First-principles data

We ran HISS on a-SiO<sub>2</sub>/a-InGaZnO<sub>4</sub> interface with a nearby oxygen vacancy (1.2 Å from interface 2 in a-InGaZnO<sub>4</sub>, coordinated by 3 In) (remark: one site in one model; one charge is only metastable; the glass itself may hold the carrier; an unsure charge correction; the same calculation in HSE06 missed its lab check) and found that its Fermi level above the amorphous InGaZnO<sub>4</sub> VBM at which charge states 0 and -1 have equal formation energy is 4.28 eV.
We ran HISS on missing O atom with Cl added, near the boundary of amorphous Al<sub>2</sub>O<sub>3</sub> on amorphous InGaZnO<sub>4</sub> (6.4 angstroms inside the InGaZnO<sub>4</sub> (amorphous) from interface 1) (remark: one site in one model; includes a wider rearrangement of the stack; the same calculation in HSE06 missed its lab check) and found that its Fermi level above the amorphous InGaZnO<sub>4</sub> VBM at which charge states +3 and +1 have equal formation energy is 1.42 eV.
When interstitial O near the interface of amorphous HfO2 on amorphous InGaZnO4 (1.8 Å into the amorphous HfO2 from interface 1, bonded to 3 Hf at charge +2, bonded to 1 Ga + 2 Hf + 1 In at charge -2) is calculated with DFT-r2SCAN (remark: one site in one model; the defect moves or rebonds away from this site; its depth differs with its charge; the same calculation in HSE06 missed its lab check), the Fermi level above the amorphous InGaZnO<sub>4</sub> VBM at which charge states 0 and -2 have equal formation energy is 1.12 eV.